Calculated properties

Al$_{2}$B (P-3m1) (on the lattice of Al2C) was studied in r²SCAN+rVV10, where its density of states within about 0.2 eV of the Fermi level equals 0.330 states/eV per atom and its mean Fermi velocity equals 9.365 10⁵ m/s.